ωB97X-D3(BJ) run on gaseous Ni(NH3)⁻, doublet, in loosely held pieces, anion of: amminenickel finished: Hirshfeld charge on the Ni atom = -0.86 e, Hirshfeld spin population on the Ni atom = 1.01
ωB97X-D3(BJ) run on gaseous NiCl2(AsH3)⁺, doublet, cation of: (arsine)dichloronickel finished: Hirshfeld charge on the Ni atom = 0.35 e, least positive Hirshfeld charge on one Cl atom = -0.05 e, most positive Hirshfeld charge on one Cl atom = -0.04 e, Hirshfeld charge on the arsine ligand = 0.73 e, Hirshfeld spin population on the Ni atom = 0.97, lowest Hirshfeld spin population on one Cl atom = 0.05
ωB97X-D3(BJ) run on gaseous Ni(dmamp)2⁺, doublet, cation of: bis(1-dimethylamino-2-methyl-2-propoxo)nickel finished: Hirshfeld charge on the Ni atom = 0.36 e, Hirshfeld charge on each 1-dimethylamino-2-methyl-2-propoxo ligand = 0.32 e, Hirshfeld spin population on the Ni atom = 0.69, Hirshfeld spin population on each 1-dimethylamino-2-methyl-2-propoxo ligand = 0.16
ωB97X-D3(BJ) run on gaseous Ni(O2CH)2⁻, doublet, anion of: bis(formato)nickel finished: Hirshfeld charge on the Ni atom = 0.07 e, Hirshfeld charge on each formato ligand = -0.54 e, Hirshfeld spin population on the Ni atom = 0.93, Hirshfeld spin population on each formato ligand = 0.03
ωB97X-D3(BJ) run on gaseous NiCl(NH2)⁺, doublet, cation of: amidochloronickel (remark: a ground state's spin is unsure) finished: Hirshfeld charge on the Ni atom = 0.63 e, Hirshfeld charge on the Cl atom = -0.03 e, Hirshfeld charge on the amido ligand = 0.41 e, Hirshfeld spin population on the Ni atom = 1.59, Hirshfeld spin population on the Cl atom = 0.30, Hirshfeld spin population on the amido ligand = -0.89
ωB97X-D3(BJ) run on gaseous Ni(allyl), name: (allyl)nickel finished: Hirshfeld charge on the Ni atom = 0.25 e, Hirshfeld charge on the allyl ligand = -0.25 e, Hirshfeld spin population on the Ni atom = 0.84, Hirshfeld spin population on the allyl ligand = 0.15
ωB97X-D3(BJ) run on gaseous Ni(CO)3, name: tricarbonylnickel finished: Hirshfeld charge on the Ni atom = -0.02 e, Hirshfeld charge on each carbonyl ligand = 0.01 e
ωB97X-D3(BJ) run on gaseous Ni(CO)3(PH3), name: tricarbonyl(phosphine)nickel finished: Hirshfeld charge on the Ni atom = -0.11 e, Hirshfeld charge on each carbonyl ligand = -0.02 e, Hirshfeld charge on the phosphine ligand = 0.18 e